Calculated properties

crystal & space group & system & theory & remark & result \\
\hline
Ir4Be3Si & I4/mmm & (110) surface & DFT-r2SCAN & - & surface energy per unit area 2.8 J m-2 \\
junction between β-AlGaO$_{3}$ and β-Al$_{1.5}$Ga$_{0.5}$O$_{3}$, (001) orientation, at the in-plane lattice constant of β-Al$_{1.5}$Ga$_{0.5}$O$_{3}$ & - & - & a dielectric-dependent hybrid+SOC & this method failed a lab check: barrier for holes & VBM of the first layer relative to the second layer 0.165 eV \\
monoclinic InTaO$_{4}$(110) on top of cubic CdS(110) & - & - & r2SCAN+rVV10 & - & work per unit area to separate the interface into two free surfaces 0.516 J m-2; minimum interfacial distance 2.29 Å; interface dipole -0.0517 eV \\
trigonal PtSe$_{2}$(0001) on top of hexagonal GaN(10$\bar{1}$0), fit 3 & - & - & r2SCAN+rVV10 & - & minimum interfacial distance 2.17 Å; interface dipole -0.0455 eV \\
trigonal MgCl$_{2}$(0001)/rhombohedral LaCuO$_{2}$(01$\bar{1}$2) stack & - & - & r2SCAN+rVV10 with HSE06 band edges & - & VBM of the film relative to the substrate -3.78 eV; CBM of the film relative to the substrate -0.593 eV \\
B1 MgO(100)/trigonal CaCd$_{2}$Sb$_{2}$(10$\bar{1}$1) stack & - & - & r2SCAN+rVV10 with HSE06 band edges & - & VBM of the film relative to the substrate -3.34 eV; CBM of the film relative to the substrate 2.77 eV \\
orthorhombic BaMgF$_{4}$(010) on top of tetragonal CuInSe$_{2}$(110) & - & - & r2SCAN+rVV10 & - & work per unit area to separate the interface into two free surfaces 0.528 J m-2; minimum interfacial distance 2.27 Å; interface dipole -0.913 eV \\
C49 HfGe$_{2}$(001) on top of rhombohedral InF$_{3}$(01$\bar{1}$2) & - & - & r2SCAN+rVV10 & - & minimum interfacial distance 1.95 Å; interface dipole -0.973 eV \\